Computed values

PBEsol predicts that cubic Ca$_3$Al$_2$Ti$_3$O$_{12}$ (Ia-3d, #230) has an energy of formation of -3.19 eV per atom.